First-principles data

Formula, System, Method, Result
the second transition state in the aqueous cleavage of the Ti-N bond of Ti(OH)3-NHTi(OH)3 (a cluster model of the oxidised surface of a nitride of Ti) by HO2⁻ (keeping its O-O bond), "3 further explicit waters, etchant at 1 mol/L, a path on which the metal first binds the new group; at this point: H transfer", B3LYP-D4/C-PCM, d(Ti–N) for the bond to the leaving group 2.116 Å; unsigned wavenumber of the imaginary mode 412 cm^-1
reactant complex of the gas-phase protolysis Ti(N(CH3)2)2Cl2 + CH3OH → Ti(N(CH3)2)(CH3O)Cl2 + HN(CH3)2, singlet, ωB97X-D3(BJ), d(Ti–N) for the bond broken by the reaction 1.85 Å; Mayer bond index of the Ti-N bond that the reaction cleaves 1.15; d(H–O) for the bond broken by the reaction 0.97 Å; Mayer bond index of the H-O bond that the reaction cleaves 0.93; distance between the Ti and O atoms that become bonded in the reaction 2.33 Å; Ti-O MBO (bond formed on reaction) 0.26
product complex of the gas-phase protolysis Ti(N(CH3)2)4 + CH3CH(CH3)OH → Ti(CH3CH(CH3)O)(N(CH3)2)3 + HN(CH3)2, singlet, ωB97X-D3(BJ), d(Ti–N) for the bond broken by the reaction 2.43 Å; Mayer bond index of the Ti-N bond that the reaction cleaves 0.28; d(H–O) for the bond broken by the reaction 2.77 Å; Mayer bond index of the H-O bond that the reaction cleaves 0.00; distance between the Ti and O atoms that become bonded in the reaction 1.84 Å; Ti-O MBO (bond formed on reaction) 0.93